H interstitial near the nitrided SiO₂/4H-SiC interface on the polar faces, d = 3.5 Å into a-SiO₂ from interface #1, 4H-SiC(0001) (Si face)/SiO₂ (nitrided), CN = 1 (to O) for q = +1, CN = 1 (to Si) for q = -1 by HSE (remark: one site in one model; this method missed its lab check) => isotropic hyperfine coupling constant A_iso of the 1H nucleus with the most spin density, charge state 0 1458.7 MHz
a-InGaZnO₄ obtained at a quenching rate of 3 K ps⁻¹, Zn atom (bonded to 4 O at 1.85 to 2.08 Å), defect-free, melt-quenched sample 7 by r²SCAN (remark: such values missed their lab check; a learned potential made the glass) => nuclear quadrupole coupling constant C_Q of ⁶⁷Zn -30.6 MHz, asymmetry parameter η of the electric field gradient tensor 0.04
ZnO, Zn-site As (As_Zn), +3 charge state, 1 × 10²⁰ defects per cm³, excluding scattering by free carriers, isotropic average by PBEsol (partly with r²SCAN force constants) + T-matrix and Boltzmann transport (remark: the same calculation in r2SCAN missed its lab check on dopants that give free carriers; the defect's scattering is probably a little low) => κL (300 K, defect IFC perturbation only) 25.8 W/(m·K)
alpha-Al₂O₃, O-site F neighboring O-site N (F_O–N_O), charge 0, C1 symmetry, local vibrational mode: the only one by PBEsol at r²SCAN's lattice (remark: its lab check passed, but had no case like this) => harm. freq. 918 cm⁻¹